r²SCAN+rVV10 predicts that the reaction Hf(OtBu)4 → C16H35HfO4* + H* (by C-H scission; Hf(OtBu)4 = tetrakis(tert-butoxo)hafnium) at a full inhibitor layer of acetylacetone (enol) (bound by Hacac → C5H7O2* + ½ H2; 2.5 per nm²), less one molecule per cell, on clean ruthenium (0001) surface (supercell area of 1.57 nm²) has a transition-state C–H distance (reacting atoms) of 1.62 Å, a transition-state H–Ru distance (reacting atoms) of 1.72 Å and a transition-state C–Ru distance (reacting atoms) of 2.28 Å.